First-principles data

- bare W(110), band of the up-and-down vibration of H bonded to three W (mixed with the in-plane vibration of H bonded to three W; one mode per cell) at the reacting site before the step Cl* + H* → HCl (earlier: HCl dissociates at a bond to H), 1.1 nm² cell: rev-vdW-DF2 (remark: not checked against measurements) IR intensity per cell with the field normal to the surface 0.0 km/mol
- CoSi (P2_13, No. 198), unsupported 1.1-nm-thick nanosheet with (100) faces, made, 20 atomic layers, Co/Si termination on both surfaces, each cut 0.87 Å above the next Co/Si layer, ordered F adlayer on the top surface at 5.2 atoms/nm², T = 300 K, transport along the higher-conductance in-plane <100> direction: RPBE on rescaled r²SCAN geometries (remark: not checked against measurements; functionals differ widely on its moments) Sharvin conductance per unit width 3.27 G₀/nm, ballistic conductance per unit cross-sectional area 0.228 ×10¹⁵ S/m², ballistic conductance per unit area normalised by its bulk value 3.02, electrical conductivity normalized to the bulk value for the same constant relaxation time 2.08, majority-spin fraction of the ballistic conductance 58 %, ballistic conductance normalised by that of the bare film for the same transport direction 0.784
- ZnInGaO4 (R3m), F on O's site, ordered model, (1 Ga + 3 Zn)-coordinated O site, charge +1, no free-carrier scattering, 1e20 defects/cm³, averaged over directions: r²SCAN + T-matrix and Boltzmann transport (remark: this method missed its lab check on dopants that give free carriers; the defect's scattering is probably a little low; the real, disordered material conducts heat much less well) lattice thermal conductivity at 300 K with defect scattering from force-constant changes only 21.6 W/mK
- gaseous InH2(NHMe), name: dihydrido(methylamido)indium: CCSD(T)//ωB97X-D3(BJ) (remark: not checked against measurements) vertical ionization potential 8.49 eV, first adiabatic ionization energy 7.94 eV, EA_ad 0.34 eV, vertical electron detachment energy of the anion 1.03 eV
- wurtzite AlN with Lu on 8.33% of the cation sites, (0001) film at +1% biaxial strain, one quasi-random Al44Lu4N48 cell: r²SCAN+rVV10 ECN of Al 4.0, average bond length of Al 1.906 Å, ECN of Lu 4.0, average bond length of Lu 2.149 Å, ECN of N 3.9, average bond length of N 1.914 Å
- Mo (Im-3m, No. 229), relaxed (112)[-1-11] shear, constant hydrostatic P = 4 GPa, stress and strain measured from the pressurized state: DFT (r2SCAN) ε_⊥ (normal to the slip plane) at shear strain γ = 19.2% 0.7 %, ε_⊥ (normal to the slip plane) at shear strain γ = 21% 0.9 %
- clean (100)-oriented MgO surface, C atom (bonded to 3 H and Si; one of 3 alike) of intact adsorbed SiMe3Cl, areal coverage of 0.71 per square nanometer: r²SCAN ΔSCF on r²SCAN+rVV10 geometries (remark: its lab check passed, but had no case like this; at best metastable, as a reacted form is lower) C 1s XPS peak position on a binding-energy scale zeroed at the adsorbate-free surface's vacuum level and calibrated with one measured line 289.42 eV
- HfF + F⁻ channel of DEA to gaseous HfF2: PBE0-D3(BJ)//ωB97X-D3(BJ) (remark: not checked against measurements; the spin-orbit correction may lower a closed shell slightly too much) thermodynamic threshold energy at 0 K 3.36 eV
- HfRuSi (Ima2, No. 46), r2SCAN-optimized geometry with lattice parameters c < a < b: r²SCAN + Boltzmann transport with a constant relaxation time (remark: this method missed its lab check on Hall coefficients for a constant mean free path; so anisotropic that a polycrystal's value can lie far from the mean) weak-field ordinary Hall coefficient at 295 K with the magnetic field along the a axis 6.91 ×10⁻¹⁰ m³/C, ordinary low-field Hall coefficient R_H for B ∥ b at 295 K (negative for electrons) 4.05 ×10⁻¹⁰ m³/C, ordinary weak-field Hall coefficient at 295 K with the field along the c axis (negative for electron-like carriers) -3.31 ×10⁻¹⁰ m³/C, ordinary R_H at 295 K (low-field limit, directional average, negative if electron-like) 2.55 ×10⁻¹⁰ m³/C
- supported Ag_3 cluster on bare GaAs(110), unreacted adsorbed state: DFT-PBEsol (remark: the same calculation in r2SCAN+rVV10 missed its lab check) energy of the heaped or upright form less the flat-lying form 1.27 eV
- amorphous In-Ga-Zn oxide (In:Ga:Zn = 4:1:1), In atom (bonded to 5 O and 1 H; to 5 O without the defect; 2.07 Å from the defect) at an O vacancy holding one H (charge -1; as H on metal; the missing O was bonded to 3 In and 1 Zn; nearest metals Zn at 1.6 Å, In at 2.1 Å, In at 2.2 Å, In at 3.6 Å and In at 3.7 Å): DFT (r2SCAN) (remark: such values missed their lab check, which had only other elements; a learned potential made the glass; it may ionize in a larger cell; metals trap two of the electrons, and in HSE06 such forms are almost never as stable as charge +1; includes a lasting rearrangement of the glass) indium-115 quadrupolar coupling C_Q 230 MHz, quadrupolar asymmetry parameter η_Q 0.67
- clean GaN(0001)-2×2 with Ga adatoms, reaction H2(g) → H* + H* (dissociative adsorption; H goes to the Ga adatom and H to the Ga rest atom) at an adatom and the nearest rest atom (bare Ga and bare Ga), 1.05 nm² cell: r²SCAN+rVV10 TS bond distance H-Ga, shorter of the two bonds formed in the reaction 1.71 Å, distance between H and Ga at the transition state, the longer of two bonds the reaction forms 2.01 Å, transition-state interatomic distance of the H–H bond broken in the reaction 1.04 Å, lower limit of the transition-state imaginary frequency 656 cm⁻¹
- single Ru adatom on the Co(0001) surface whose outermost layer is one-quarter In: transition-state theory on RPBE (remark: not checked against measurements; the adatom is metastable, as it's lower once it enters or rearranges the surface; the added element's arrangement is assumed; the prefactor is assumed, and may be tenfold off) rate constant k_ex(25 °C) per path for exchange with a surface atom 3.8e-12 s⁻¹, rate constant k_ex(100 °C) per path for exchange with a surface atom 2.3e-07 s⁻¹, rate constant k_ex(250 °C) per path for exchange with a surface atom 0.067 s⁻¹, rate constant k_ex(400 °C) per path for exchange with a surface atom 71 s⁻¹
- gaseous Rh(thd)(CO)2, name: dicarbonyl(2,2,6,6-tetramethyl-3,5-heptanedionato)rhodium: ωB97X-D3(BJ) Hirshfeld charge on Rh 0.24 e, Hirshfeld charge on the 2,2,6,6-tetramethyl-3,5-heptanedionato ligand -0.23 e, charge per CO ligand (Hirshfeld) -0.01 e
- a 4-atom Ru cluster on bare TiC(100), lowest heaped or upright form: r²SCAN+rVV10 (remark: its magnetic state differs between methods) minimum Ru–Ru distance within the cluster 2.32 Å, shortest distance to a surface C atom 1.92 Å, total Bader charge of the cluster 0.01 e, Hirshfeld net spin population N↑ − N↓ of the cluster 5.8 μB, cluster–support adhesion energy, E_adh (gas-phase cluster fixed in the adsorbed geometry as reference, positive for binding) 8.65 eV
- wurtzite ZnO (P63mc), Li on Zn's site next to a vacancy of Zn, in its lowest form at each charge: hybrid DFT (HSE06) (remark: the pair may not be bound; not checked against measurements) dΔE_f/dε for (001) in-plane biaxial strain (positive in tension), q = -3, ε_F = 0 at the VBM -19 meV/%, strain derivative of the defect formation energy under uniaxial tension along [100], charge state -3, Fermi level at the VBM -5 meV/%
- AlN, substitutional chlorine impurity at the nitrogen site, charge +1, spin 1/2, about Cs symmetry, nucleus: Al with 4 N at 1.87 to 1.90 Å, 3.32 Å from the atom with the most spin: hybrid DFT (HSE06) (remark: the isotropic part lacks core polarization) smallest-magnitude principal value of the ²⁷Al hyperfine tensor 39.9 MHz, aluminum-27 A-tensor principal value ranked second by magnitude 40.0 MHz, largest-magnitude principal component of A(²⁷Al) 44.6 MHz
- SrTiO3 (perovskite, 4 f.u. cell, 3 Ba in place of Sr), lowest arrangement found, (001) film at -1% biaxial strain, space group P4mm: DFT (LDA) (remark: not checked against measurements; functionals give different space groups; for one orientation of the dopants) elastic strain energy relative to the stress-free state 8.4 meV per formula unit, ½(σ_11 + σ_22) in the film plane (positive when tensile) -2.6 GPa
- 2×1-reconstructed clean Si(001) surface at −1.5% biaxial in-plane strain, reaction GeH4(g) → GeH3* + H* (dissociative adsorption) at the two atoms of one dimer (bare Si and bare Si), surface supercell of 2.29 nm²: transition-state theory on HSE06-D3(BJ)//r²SCAN+rVV10 (remark: r2SCAN+rVV10 missed its lab check on barriers) log10 of the surface reaction rate constant in s⁻¹, starting from the adsorbed state, at 800 °C 10.4, log10 of the surface reaction rate constant in s⁻¹, starting from the adsorbed state, at 1000 °C 10.7
- L12 Al3Sc (Pm-3m, No. 221), substitutional iridium impurity at the aluminum site: DFT (r2SCAN) (remark: not checked against measurements) defect relaxation volume -3.6 Å^3, (dE_f/dε_∥)_min over orientations, (001) biaxial strain, tension positive 10 meV/%, upper bound over defect orientations of the formation energy change per unit tensile biaxial strain in the (001) plane 45 meV/%, dE_f/dε for uniaxial stress ∥ [100] (ε > 0 in tension, min. over orientations) 4 meV/%, strain derivative of the defect formation energy for uniaxial stress along [100] (tensile strain positive), maximum over defect orientations 33 meV/%
- gas-phase silylation Ti(N(CH3)2)3Cp + SiH4 → Ti(N(CH3)2)3(SiH3) + CpH: transition-state theory with Eckart tunneling on ωB97M-V//ωB97X-D3(BJ) (remark: not checked against measurements) log10 of the ratio of reaction rate to collision rate at 100 °C in the high-pressure limit -38.7, log10 of the ratio of reaction rate to collision rate at 200 °C in the high-pressure limit -31.5, log10 of the ratio of reaction rate to collision rate at 300 °C in the high-pressure limit -26.7, log10 of the ratio of reaction rate to collision rate at 400 °C in the high-pressure limit -23.4
- gaseous Se(CF3)⁺, cation of: (trifluoromethyl)selenium: ωB97M-V//ωB97X-D3(BJ) spin multiplicity of the ground state 3
- Y,Gd-codoped polar orthorhombic (Pca2_1) Hf0.5Zr0.5O2 with Y on 3.12% and Gd on 3.12% of the cation sites and compensating vacancies on 1.56% of the O sites, 0 GPa, Hf15Zr15YGdO63 quasirandom supercell, single configuration: r²SCAN+rVV10 density (ρ) 8.116 g/cm³, effective polar vibrational mode frequency 303 cm⁻¹
- the reaction cyclo[CH2CHCHCHCHCH]* → C6H6* + H* on Si-terminated C49-TiSi2(021) (axes a < c < b): r²SCAN+rVV10//rev-vdW-DF2 (remark: not checked against measurements; the surface itself rearranges) energy of reaction with all species adsorbed separately 0.00 eV
- magnesium-doped tetragonal Hf0.5Zr0.5O2 (space group P42/nmc) with Mg on 3.12% of its cation sites and compensating vacancies on 1.56% of its O sites, 0 GPa, Zr16Hf15MgO63 quasirandom supercell, single configuration: DFT (LDA) (remark: not checked against measurements) shortest lattice parameter of the pseudocubic cell 5.016 Å, intermediate pseudocubic lattice constant 5.017 Å, longest cell edge in the pseudocubic setting 5.092 Å
- cubic diamond (C), nickel on a lattice site, total spin moment of 2 μB in the 0 charge state and 3 μB in the -1 charge state: hybrid DFT (HSE06) (remark: the spin is unsure) transition level ε(0/-1) measured from the VBM 2.56 eV, transition level ε(0/-1) measured down from the CBM 2.74 eV [lab value: C (diamond, Fd-3m): defect level above the valence band 3 eV (for Ni, substitutional Ni, 0/- transition (acceptor), photo-EPR)]
- InP, substitutional iron impurity at the indium site, neutral defect with 5 unpaired electrons, concentration 1 × 10²⁰ cm⁻³: HSE06 (partly with r²SCAN force constants) + T-matrix and Boltzmann transport (remark: the same calculation in r2SCAN missed its lab check; leaves out scattering by the defect's spin or reorientation) lattice thermal conductivity κ_L at 200 K 57.5 W/mK, lattice thermal conductivity κ_L at 400 K 31.0 W/mK, lattice thermal conductivity κ_L at 600 K 20.6 W/mK
- sapphire (Al2O3), gold at an interstitial site, net magnetization 0 μB (q = +1), 1 μB (q = 0), metastable geometry for q = 0: DFT (r2SCAN) (remark: one charge is never the lowest (negative U); it has rearranged away from the named sites; from an extrapolated curve; such values missed their lab check) reorganization energy in charge state 0, from the optimized geometry of charge state +1 1.46 eV, S_HR in charge state 0, from the geometry of charge state +1 42
- water-solvated [MoO2(H3SiO4)(OH)(H2O)2] complex, octahedral, singlet, ligand bound by 1 O, protonated at O ×3; ligand, in any protonation state: silicate: B3LYP-D4/C-PCM with 12 explicit outer waters mean coordination bond length ⟨Mo–O_lig⟩ 1.946 Å, average Mo–O(oxo) bond length 1.717 Å, average Mo–O(hydroxide) bond length 1.894 Å, d_avg(Mo–OH₂) 2.335 Å, number of solute–H···OH₂ hydrogen bonds to the outer waters 6, number of solute–outer water hydrogen bonds with the solute as acceptor 7
- MoP4 (C2/c): rev-vdW-DF2 highest phonon wavenumber, LO-TO splitting not included 516 cm⁻¹, zero-point energy 0.058 eV atom⁻¹, vibrational entropy S_vib(298 K), per mol f.u. 96.6 J/(mol K)
- gas-phase reaction Nb(NtBu)Me3 → Nb(NtBu)Me2 + Me: a collision-limit estimate on PBE0-D3(BJ) (remark: not checked against measurements) log10 of an upper bound on the high-pressure rate constant in s⁻¹ at 200 °C -14.4, log10 of an upper bound on the high-pressure rate constant in s⁻¹ at 300 °C -8.6, log10 of an upper bound on the high-pressure rate constant in s⁻¹ at 400 °C -4.6
- MoF(OH)4(H2O)⁻ (aq), oct., spin mult. 3: ωB97M-V/SMD//B3LYP-D4 with 12 explicit outer waters net IAO charge on the outer-sphere waters -0.30 e